First-principles data

At the DFT-HSE06 level, chromium at a substitutional site (Cr$_\text{Ge}$) in diamond-cubic Ge (at the measured lattice, charge -1, spin 3/2, about C3v symmetry, nucleus: Ge with 3 Ge at 2.42 to 2.46 Å and 1 Cr at 2.46 Å, 2.46 Å from the atom with the most spin, mean of 3 alike) (remark: may be spin-contaminated; sensitive to the k-mesh; the isotropic part lacks core polarization) shows an isotropic component of the germanium-73 hyperfine tensor of 31.8 MHz and an anisotropic ⁷³Ge hyperfine coupling constant b (A∥ = a + 2b) of 2.47 MHz.